Simulation summary

amorphous Si4O5N2, one N2 molecule, at one cell's lowest site, centred 3.06 Å from the nearest atom of the undisturbed glass, closest contact N to O 2.93 Å; r²SCAN+rVV10 (remark: not checked against measurements; a learned potential made the glass); energy of solution from the gas phase (negative if energetically favourable): -0.28 eV; zero-point energy (ZPE) contribution to the energy of solution: 0.03 eV
O vacancy in amorphous In–Ga–O with a cation ratio In:Ga of 1:1, sample #6, 180 atoms; hybrid DFT (HSE06) (remark: a learned potential made the glass; not checked against measurements); percolation threshold energy for long-range hopping above the most stable site, charge state +2: 1.49 eV
non-crystalline GeO2, reaction Ge-O + H2O → Ge-OH + H-O of one molecule with one Ge-O bond, at one 1.77 Å bond selected for low transition-state and product energies, attacked Ge coordinated by 4 O, leaving O by 2 Ge, Ge–O–Ge angle 114°; r²SCAN+rVV10 (remark: this method missed its lab check on reaction energies; a learned potential made the glass); Gibbs free energy of reaction at 25 °C with each gas at 1 bar: -0.34 eV; Gibbs free energy of reaction at 400 °C with each gas at 1 bar: 0.26 eV; Gibbs free energy of reaction at 900 °C with each gas at 1 bar: 1.03 eV
gas-phase reaction PtI4 → PtI3 + I; a collision-limit estimate on ωB97M-V//PBE0-D3(BJ) (remark: not checked against measurements; spin-contaminated; the program warned about an electronic state; a species has a lower, rearranged form); log10(k∞,max/s⁻¹) at 200 °C: 3.2; log10(k∞,max/s⁻¹) at 300 °C: 5.6; log10(k∞,max/s⁻¹) at 400 °C: 7.3
CH3NH(a) → CH3N(a) + H(a) on the Co(0001) facet; r²SCAN+rVV10//rev-vdW-DF2 (remark: not checked against measurements); reaction energy for separately adsorbed reactants and products: -0.46 eV
RuF5 + Zn(C2H5)2 → Ru(C2H5)F4 + Zn(C2H5)F (gas-phase ligand exchange); ωB97X-D3(BJ); length of the first reactant's ruthenium–fluorine bond undergoing reaction: 1.83 Å; BO_Mayer(Ru–F) of the reacting bond in reactant 1: 0.89; q_Hirshfeld(Ru) in the first reactant: 1.02 e; Zn–C interatomic distance for the bond undergoing reaction in the second reactant: 1.96 Å; Mayer's bond order for the reacting zinc-carbon bond in the second-listed reactant: 0.97; Zn Hirshfeld charge (reactant 2): 0.48 e
Ruddlesden-Popper phase Ba4Zr3O10, I4/mmm phase, no external stress; r²SCAN+rVV10 (remark: not checked against measurements); mean barium–ligand distance: 2.914 Å; minimum bond length around Ba: 2.627 Å; Ba-site ECoN: 10.3; max. Ba displacement from ideal site: 0.06 Å; mean zirconium–ligand distance: 2.099 Å; minimum bond length around Zr: 2.089 Å
gas-phase reaction CH3CCC(CH3)O → CH3CCCO + CH3; optB88-vdW//PBE0-D3(BJ); ΔH_rxn at 298 K: 314.4 kJ mol⁻¹
aqueous-phase Ge–O bond scission by HF + H3O⁺ in the SiGe model cluster GeH2(SiH3)-OH, explicit solvation by 3 extra waters, 1 molar etchant in preassociated form, associative channel; LC-ωPBE-D3(BJ)/SMD//B3LYP-D4 (remark: this method missed its lab check); Gibbs free energy of association of the separated reactants into the reactant complex at 25 °C: 16.6 kJ mol⁻¹; ΔG of the adduct intermediate with respect to the separate reactants at 25 °C: 8.7 kJ mol⁻¹; Gibbs free energy of the product complex relative to the separated reactants at 25 °C: 4.0 kJ mol⁻¹
reactant complex of the gas-phase oxidative addition Ir(MeCp) + HCl → IrH(MeCp)Cl, total spin 1; ωB97M-V//ωB97X-D3(BJ) (remark: not checked against measurements; strong spin-orbit coupling is left out); enthalpy at 298 K with respect to the infinitely separated reactants: -83.7 kJ mol⁻¹
(111) face of TiN with a full O adlayer, one-third H-capped, occupying the positions of the missing next N layer, surface Ti atom (bonded to 3 O, and to 2 O of the adsorbate; 0.9 Å above the adsorbate-free surface's top heavy atom) beside reacted H2O2 (split into 2 × OH (on Ti)), surface coverage 1.08 nm⁻²; r²SCAN ΔSCF on r²SCAN+rVV10 geometries (remark: its lab check passed, but had no case like this; an idealized termination; other products may be lower); binding energy offset of the titanium 2p3/2 photoemission peak from the substrate's own peak: 1.51 eV; ΔBE_initial(Ti 2p3/2) vs. substrate peak: 1.49 eV; screening component of the substrate-referenced titanium 2p3/2 binding-energy shift: 0.02 eV
amorphous InGaZnO4 (a-InGaZnO4), In atom (bonded to 6 O at 2.10 to 2.43 Å) (the higher in coupling of 2 such), defect-free, melt-quenched sample 6; DFT (r2SCAN) (remark: such values missed their lab check, which had only other elements; a learned potential made the glass); ¹¹⁵In NMR quadrupolar coupling parameter C_Q: 175 MHz; asymmetry parameter of the nuclear quadrupole interaction: 0.67
amorphous phase of In-Ga-Zn-O with 2:1:3 cation stoichiometry, In atom (neighbours O at 2.15, 2.17, 2.20 and 2.23 Å; nearest metal Zn at 3.13 Å; 2.0 Å from the defect) with the most spin in its sphere at an O vacancy holding one H (charge 0; as H on metal; the missing O was bonded to 2 In and 2 Zn; nearest metals Zn at 1.9 Å, In at 2.0 Å, Zn at 2.0 Å, In at 2.5 Å and In at 3.5 Å); HSE06 on r²SCAN geometries (remark: not checked against measurements; a learned potential made the glass; it may ionize in a larger cell; this method's Ga and In couplings were 30 to 70% too small in two measured radicals; the isotropic part lacks core polarization; this form is never the stable one in HSE06); isotropic hyperfine constant A_iso of ¹¹⁵In: 5491 MHz; smallest-magnitude principal value of the ¹¹⁵In hyperfine tensor: 5419 MHz; ¹¹⁵In A-tensor principal value (middle by absolute value): 5423 MHz; ¹¹⁵In hyperfine coupling tensor principal component (largest in magnitude): 5631 MHz
gaseous CF3OCF3, name: bis(trifluoromethyl) ether; PBE0-D3(BJ)//ωB97X-D3(BJ); vertical ionization energy: 13.86 eV; ionization energy (adiabatic): 12.78 eV
the gas-phase reaction Zn(nPr)2 → Zn(nPr) + nPr; a collision-limit estimate on ωB97M(2)//PBE0-D3(BJ) (remark: not checked against measurements); log10(k∞,max/s⁻¹) at 200 °C: -11.6; log10(k∞,max/s⁻¹) at 300 °C: -5.9; log10(k∞,max/s⁻¹) at 400 °C: -2.0
gaseous tetraisopropoxotitanium (Ti(OiPr)4), C atom (bonded to 3 H and C; one of 8 alike), free molecule; r²SCAN+rVV10; d(C–H): 1.09 Å; d(C–C): 1.52 Å
Ca-substituted rutile TiO2 (8-f.u. supercell, 2 Ca_Ti, 2 oxygen vacancies), lowest arrangement found, stress-free, space group Ima2, the ideal rutile cell's axes a ≤ b; PBEsol on r²SCAN+rVV10 geometries (remark: not checked against measurements; the rutile cell is probably only metastable; the rutile cell is partly reconstructed); average Born effective charge of O along the a axis: -2.47 e; average O Born charge Z* parallel to b: -2.47 e; mean Born effective charge Z*_cc of O: -2.82 e
bare Pnma-NiSi(010) (shortest cell edge along b), C atom (bonded to 3 H and Al, and to Ni of the surface) of intact adsorbed AlMe2Cl, surface coverage 0.89 nm⁻²; PBEsol ΔSCF on r²SCAN+rVV10 geometries (remark: its lab check passed, but had no case like this; the thin slab distorts; the surface is metastable, as it has a lower form; at best metastable, as a reacted form is lower); C 1s XPS peak position on a Fermi-referenced binding-energy scale calibrated with one measured line: 283.68 eV
gaseous Nb2I10 in the saturated vapor over solid Nb2I10, molecular solid, P-1, 1 f.u. per primitive cell; r²SCAN+rVV10//rev-vdW-DF2 (remark: the same calculation in rev-vdW-DF2 missed its lab check on differences between like compounds; melting and decomposition are ignored; the crystal's vibrations may need more k-points); amount fraction at the temperature at which the equilibrium vapour pressure is 1 Torr: 9.7e-07
the aqueous cleavage of the Si-O bond of Si(OH)3-OSiF3 (a cluster model of SiO2) by water (helped by H3PO4), 3 further explicit waters, etchant at 1 mol/L, associative path; ωB97M-V/C-PCM//B3LYP-D4 (remark: this method missed its lab check); Gibbs energy of activation at 25 °C taken as the largest increase from the reactants or any preceding minimum: 86.4 kJ mol⁻¹; log10 of the per-bond transition state theory rate in s⁻¹ at 25 °C in 1 M etchant: -2.3
Ruddlesden-Popper Ca3Ti2O7, (001) film at +2% biaxial strain, space group Cmc21; DD-PBE0 on r²SCAN+rVV10 geometries (remark: not checked against measurements); theoretical energy band gap: 4.34 eV
cubic perovskite NbSrO3 (Pm-3m), structure optimized with r2SCAN; LAK + Boltzmann transport with a constant mean free path (remark: the same calculation in r2SCAN missed its lab check); low-field Hall coefficient R_0 at T = 295 K: -3.09 ×10⁻¹⁰ m³/C
elementary step C2H6* → 2CH3* on IrAl(110) (Al/Ir-terminated); r²SCAN+rVV10//rev-vdW-DF2 (remark: the same calculation in rev-vdW-DF2 missed its lab check); activation energy from the adsorbed reactant: 2.89 eV; TS energy vs. gas-phase reactant: 2.63 eV
Si4O5N2 on Si(001), Si dangling bond (backed by three Si, a centre of the Pb family) near the interface, 0.9 Å into the Si from interface 1, total charge 0, reaction: Si• + H2 → Si-H + H; LC-ωPBE (remark: one path at one site in one model; the released atom ends up bonded, not free; the reactants have a lower arrangement; the same calculation in HSE06 missed its lab check); E_IS relative to neutral DB + H2(g): 0.77 eV
non-crystalline HfSiO4, reaction Si-O + H2O → Si-OH + H-O of one molecule with one Si-O bond, one representative site: d(Si–O) = 1.61 Å, attacked Si neighbors 4 O, leaving O neighbors 1 Si + 2 Hf, ∠Si–O–X = 96°, 159° from this bond; r²SCAN on r²SCAN+rVV10 geometries (remark: barely checked against measurements; a learned potential made the glass; other bonds change too; probably about 0.2 eV too low, to judge by coupled cluster on molecules; the search is unsure in glasses with a metal; includes the molecule's move from another atom, where it may react more easily; the attacked bond doesn't fully break); barrier to reaction from the molecule's energetically most favourable state beside the bond: 1.09 eV
Si-Si bond cleavage by aqueous OH⁻ in the Si(OSiH3)(SiH3)2-SiH3 cluster model of silicon beneath its native oxide, 3 additional explicit water molecules, 1 M etchant, associative mechanism; ωB97M-V/SMD//B3LYP-D4 (remark: this method missed its lab check; rough, as its top isn't a saddle); ΔE‡_elec(gas) contribution to ΔG‡ (25 °C): -41.6 kJ mol⁻¹; solvation part of ΔG_act (continuum model, T = 25 °C): 15.9 kJ mol⁻¹; ΔZPE‡ at 25 °C: 8.6 kJ mol⁻¹; finite-temperature enthalpy correction to the Gibbs free energy barrier (without ZPVE) at 25 °C: 1.3 kJ mol⁻¹; ΔG‡ − ΔH‡ at 25 °C (entropic term, −TΔS‡): 50.7 kJ mol⁻¹
beta-Si3N4, C_{Si}-V_{N} pair, defect charge +1, Cs point symmetry; PBEsol at r²SCAN's lattice; mean separation of the defect's carbon atom from 3 neighbouring nitrogen atoms: 1.392 Å
SiH2Cl2 adsorbate on a fluorinated m-ZrO2(-111) slab, 18.0 F atoms/nm², molecular adsorption, coverage 0.75 nm⁻²; ωB97M-V//r²SCAN+rVV10 (remark: not checked against measurements; the surface is metastable, as it has a lower form); adsorption energy E_ads (negative = exothermic): -0.49 eV
Co(PF3)2* → Co(PF3)* + PF3* on Co/Si-terminated CoSi(100); harmonic transition-state theory on rev-vdW-DF2 (remark: this method missed its lab check on barriers; a bond is so stretched that an adsorbate may be little more than its pieces; no saddle, as the path falls straight to the products); log₁₀ of the forward rate constant k_f (s⁻¹) at 200 °C: 12.1; log₁₀ of the forward rate constant k_f (s⁻¹) at 300 °C: 12.1; log₁₀ of the forward rate constant k_f (s⁻¹) at 400 °C: 12.1
pristine Pt(111), reaction HfCl4 → HfCl3* + Cl* at a full inhibitor layer of (dimethylamino)trimethylsilane (bound by SiMe3(NMe2) → SiC5H14N* + ½ H2; 1.8 per nm²), surface cell area 1.67 nm²; optB88-vdW//r²SCAN+rVV10 (remark: not checked against measurements; the inhibitors move aside, over an unknown barrier); ΔE, separated reactants → adsorbed products: -0.99 eV
ZnO in the flat-layer P6_3/mmc-type hexagonal structure (planarity imposed), 50% of cation sites occupied by Mg, stress-free, Zn24Mg24O48 SQS supercell, one configuration; DFT (PBEsol) (remark: not checked against measurements); energy relative to the wurtzite phase: 18.9 meV per formula unit
SiC (F-43m), tensile loading in the [111] direction, uniaxial stress state; RPBE; true stress at 1% elongation: 5.01 GPa; true stress at 2.5% elongation: 12.1 GPa; true stress at 5% elongation: 22.6 GPa; true stress at 7.5% elongation: 31.3 GPa; true stress at 10% elongation: 37.9 GPa; true stress at 12.5% elongation: 41.9 GPa